DFT results

Compound; Symmetry; Case; Method; Remark; Result
trigonal InAl2P3; P3m1; 1 GPa; HSE03; -; calculated energy band gap 1.7 eV
tetragonal ordered In0.5Al0.5Sb; P-4m2; -; GGA-PBEsol; -; minimum optical phonon frequency ω_min at the Γ point (imaginary modes negative) 36.60 cm⁻¹
ScBiS3; R3c; -1.6% uniaxial strain along [1-100]; GGA-PBEsol; -; "energy difference ΔE with respect to the unstrained lattice 1.161 meV/atom; uniaxial stress (+ tensile, − compressive) -0.993 GPa"
orthorhombic GeHf3C3Sn; Amm2; -; BEEF-vdW; -; electronic DOS in a window of about ±0.2 eV centered on the Fermi energy 0.349 states/eV per atom
monoclinic CsAgCdO2; C2/m; -; r²SCAN; -; ⟨d_NN⟩ (Ag site, 4-fold coordination) 2.436 Å
hexagonal Ti4InC2S; P-6m2; -; GGA-PBEsol; -; volume per atom 13 Å3/atom
ScPd2Ag; P4/mmm; -; r²SCAN; -; "electronic DOS in a window of about ±0.2 eV centered on the Fermi energy 0.373 states/eV per atom; ⟨v_F⟩ 2.550 10⁵ m/s; free-carrier plasma energy averaged over all directions 2.607 eV; ab-plane unscreened plasma frequency 2.718 eV; c-axis Drude plasma frequency 2.368 eV; direction-averaged ρλ 43.73 10⁻¹⁶ Ω m²"
trigonal Mg5CdTe6; P31m; -; GGA-PBEsol; -; "minimum optical phonon frequency ω_min at the Γ point (imaginary modes negative) 34.08 cm⁻¹; direction-averaged optical dielectric constant 5.972; isotropically averaged refractive index n(λ → ∞) 2.444; n_e − n_o 0.023"
trigonal NbMoSeTe3; P3m1; -; r²SCAN+rVV10; without LO-TO splitting; highest optical phonon frequency at Γ 287 cm⁻¹
tetragonal LaNiZnGa2; I-4m2; -; GGA-PBEsol; -; electronic DOS in a window of about ±0.2 eV centered on the Fermi energy 0.777 states/eV per atom
orthorhombic PtPbSe; Pca2_1; -; r²SCAN; -; "D_calc 12.01 g/cm3; mean nearest-neighbour (NN) spacing 2.631 Å; unit-cell parameter a 6.445 Å; lattice constant b 6.406 Å; cell parameter along the c axis 6.446 Å; ⟨d_NN⟩ (Pb site, 4-fold coordination) 2.762 Å"
orthorhombic SrO4Br2; Ccce; -; HSE06+D3; -; minimum optical phonon frequency ω_min at the Γ point (imaginary modes negative) 73.98 cm⁻¹
cubic NbCo2Pt; Fm-3m; -; optB88-vdW; -; "electronic DOS in a window of about ±0.2 eV centered on the Fermi energy 1.437 states/eV per atom; ⟨v_F⟩ 2.065 10⁵ m/s; spin polarisation in the vicinity of the Fermi level -50.18 %; maximum local spin moment 0.375 μB"
tetragonal WSi; P4/nmm; -; vdW-DF3-opt2; -; minimum optical phonon frequency ω_min at the Γ point (imaginary modes negative) 167.0 cm⁻¹
orthorhombic Sr2AgZn; Amm2; -; GGA-PBEsol; -; bulk elastic modulus 29 GPa
rhombohedral BAl4AsSb4; R3m; -; PET-OMAD-S (machine-learned potential); -; volume per atom 26 Å3/atom